Calculated properties

HSE06+D3 predicts that B2 Bi2 Cu1 O7 (P$\bar{4}$2$_{1}$m, No. 113) has a computed direct band gap of 2.83 eV, a volumetric mass density of 7.58 g/cm³ and a decomposition energy ΔE$_{d}$ (compound minus competing phases) of 50 meV atom⁻¹.
r2SCAN+rVV10 gives ordered K$_{0.5}$Na$_{0.5}$Ir$_{2}$ZnGe$_{2}$ (Pmma, No. 51) a volumetric mass density of 9.26 g/cm³, a decomposition energy ΔE$_{d}$ (compound minus competing phases) of 35 meV atom⁻¹, a cohesive energy per atom of 4.64 eV per atom and a total DOS at the Fermi energy of 0.31 per eV per atom.
DFT-r2SCAN predicts that zirconium tantalum copper carbide (Zr$_{4}$Ta$_{9}$CuC$_{11}$) (P1, No. 1) (no spin) has a cell volume per atom of 12.4 Å^3/atom.
DFT-r2SCAN gives intermetallic RhInSn$_{2}$ (Cmce, No. 64) a bulk modulus of 75 GPa.
G0W0 with spin-orbit coupling gives MgZnAs4 (F222) a computed band gap of 1.90 eV.
DFT-r2SCAN predicts that intermetallic Na$_{3}$Pt$_{4}$Ga$_{7}$ (Immm, No. 71) has a volumetric mass density of 8.76 g/cm³, a decomposition energy ΔE$_{d}$ (compound minus competing phases) of 35 meV atom⁻¹, a cohesive energy per atom of 3.80 eV per atom and a total DOS at the Fermi energy of 0.29 per eV per atom.
DFT-r2SCAN gives cesium lanthanum iridium silicide (CsLa$_{2}$Ir$_{2}$Si$_{8}$) (Cmmm, No. 65) a bulk modulus of 53 GPa.
DFT-r2SCAN gives C12 K1 Nb24 O8 (P$\bar{3}$m1, No. 164) a cell volume per atom of 14.4 Å^3/atom.
HSE06 with spin-orbit coupling predicts that potassium sodium indium iodide (K$_{3}$Na$_{2}$In$_{4}$I$_{9}$) (Immm, No. 71) has a computed band gap of 2.01 eV.
r2SCAN+rVV10 gives a (001) slab of vanadium tungsten molybdenum oxide (V$_{2}$W$_{8}$Mo$_{2}$O$_{35}$) (P$\bar{1}$, No. 2) an ionisation potential from a semi-local functional of 8.55 eV and an electron affinity at the semilocal level of 7.13 eV.
DFT-HSE06 predicts that Cu1 Ga1 Mg2 O16 W4 (P2/c, No. 13) has a computed band gap of 2.18 eV.
DFT-r2SCAN gives ordered Ba$_{0.5}$Sr$_{0.5}$H$_{2}$ (P4/mmm, No. 123) a cell volume per atom of 18.9 Å^3/atom.
DFT-r2SCAN gives Y3NiSn3 (C2/m) a G-modulus of 42 GPa and an elastic modulus of 107 GPa.
r2SCAN+rVV10 gives $\mathrm{H_{i}}$ in calcium scandium indium telluride (CaSc$_{7}$In$_{8}$Te$_{16}$) (P$\bar{1}$, No. 2) a H binding energy (one added atom) of -1.08 eV, a volume change on inserting one H atom of -10.7 Å3 and a total magnetic moment of the cell with one extra H atom relative to the pristine cell of 0.00 μB.
r2SCAN+rVV10 predicts that cesium palladium gallium germanide (CsPdGa$_{4}$Ge$_{2}$) (P4/mmm, No. 123) has a magnetic moment per atom of 0.00 μ_B/atom.
DFT-HSE06 gives La1 N1 O4 (Pcca, No. 54) a computed band gap of 4.76 eV.
DFT-HSE06 predicts that Al1 In1 O6 Te1 (P$\bar{3}$1c, No. 163) has a computed band gap of 4.02 eV.
DFT-r2SCAN predicts that the (301) surface of KLi2VS4 (I-42m) has a specific surface energy of 0.29 J/m².
r2SCAN+rVV10 gives rubidium aluminum antimonide (Rb$_{6}$AlSb$_{3}$) (P2$_{1}$/m, No. 11) a computed direct band gap of 0.84 eV.
DFT-r2SCAN predicts that titanium cobalt silicide (Ti$_{4}$Co$_{7}$Si$_{6}$) (Im$\bar{3}$m, No. 229) has a magnetic moment per atom of 0.00 μ_B/atom.
a search for hops corrected in HSE06 (with a learned potential, which alone relaxed some or all structures) predicts that alpha-SnO (P4/nmm) (ion: O, by: vacancy, directions: 1) (remark: here with no correction for the supercell's size) has a HSE06 hybrid-functional diffusion barrier of oxygen vacancies along the easiest route of 0.34 eV.
DFT-r2SCAN gives intermetallic Li$_{3}$Zr$_{16}$Zn$_{29}$ (R32, No. 155) a cell volume per atom of 16.6 Å^3/atom.
DFT-HSE06 predicts that S2 Si1 (C2/c, No. 15) has a computed direct band gap of 2.97 eV.
DFT-r2SCAN gives Ho5Sc3Ir2Al2 (F-43m) a G-modulus of 32 GPa and an elastic modulus of 86 GPa.
a learned potential (on structures that it relaxed and DFT didn't) predicts that Cd2Sb2O7 (Fd-3m) (ion: Cu, by: interstitial, directions: 1) has an E$_{m}$ (Cu_i, lowest-barrier path, MLIP) of 2.43 eV.
r2SCAN+rVV10 gives barium lanthanum palladium telluride (Ba$_{2}$La$_{12}$PdTe$_{13}$) (R$\bar{3}$, No. 148) (remark: the magnetic order is undecided) a magnetic moment per atom of 0.04 μ_B/atom.
DFT-HSE06 predicts that Cu1 Rb1 S2 Se1 Zr1 (Cmcm, No. 63) has a computed direct band gap of 1.20 eV, a computed E$_{gap}$ with SO coupling of 1.18 eV, a volumetric mass density of 4.38 g/cm³ and a decomposition energy ΔE$_{d}$ (compound minus competing phases) of 11 meV atom⁻¹.
DFT-r2SCAN predicts that ThCo₂NaN₂ (P-4m2) has a cell volume per atom of 15.4 Å^3/atom.
r2SCAN+rVV10 predicts that In10 Mg1 S8 Se8 (R$\bar{3}$m, No. 166) has a ΔH$_{f}$ of -0.77 eV per atom.
DFT-r2SCAN gives Sc8NiRuPd5Hg (P4/nmm) a largest atom-resolved magnetic moment of 0.39 μB, a magnetisation μ$_{0M}$ of 0.03 T, a magnitude of the spin polarization at the Fermi level of 1 % and an E(lowest non-FM order) − E(FM) of 8 meV per magnetic atom.
DFT-r2SCAN gives La2Ti2O7 (P21) a ΔH$_{f}$ of -3.64 eV per atom.
DFT-r2SCAN gives the (01-12) surface of Ga3O3N (R-3m) (remark: may be polar) a specific surface energy of 1.79 J/m².